First-principles data

Q: What does r²SCAN+rVV10 give for C3H5NO2SZn [P2_12_12_1, orthorhombic]?
A: The formation energy from the elements is -0.55 eV atom⁻¹.

Task: estimate the r2SCAN meta-GGA result for K3AgO2 [Ibam, orthorhombic].
Answer: formation energy from the elements -1.05 eV atom⁻¹